| Formula | Symmetry | Case | Functional | N↑ − N↓ in the atom's Voronoi cell [electrons] |
|---|---|---|---|---|
| monoclinic hafnium oxide | P2₁/c | complex of a Si-on-Hf substitution and a Ta-on-Hf substitution (Si_Hf–Ta_Hf), charge 0, spin 1/2, about C1 symmetry, nucleus: Hf with 7 O at 2.04 to 2.24 Å, 3.46 Å from the atom with the most spin | r2SCAN on HSE06 geometries | 0.011 |